Compound, System, Method, Remark, Result
RhCl(CO)₂* → Rh(CO)₂* + Cl* on Rh(211) precovered with 7.5 CO/nm², periodic surface cell of 1.07 square nanometres, harmonic transition-state theory on RPBE//rev-vdW-DF2, "may be too fast, as any rise to the separated fragments isn't counted", log10(kf/s⁻¹) at 200 °C 3.9; log10(kf/s⁻¹) at 300 °C 5.5; log10(kf/s⁻¹) at 400 °C 6.6
CHCHCO(ads) → CHCHC(ads) + O(ads) on the Ir(100) surface, -, harmonic transition-state theory on rev-vdW-DF2, this method missed its lab check on barriers, "log10(kf/s⁻¹) at 200 °C 3.0; log10(kf/s⁻¹) at 300 °C 4.6; log10(kf/s⁻¹) at 400 °C 5.7; log₁₀(k_−1/s⁻¹), reverse step, per site with θ = 1 for each reacting adsorbate, T = 300 °C 6.2"